Computed values

ScInN2 in P4/mmm, #123, shear strain of +2.4% between the [001] and [110] directions; PBE0; theoretical Eg (direct) 2.747 eV